According to DFT (r2SCAN), intermetallic CaPdIn₄ (Cmcm) has an electronic DOS in a window of about ±0.4 eV centered on the Fermi energy of 0.347 states/eV per atom.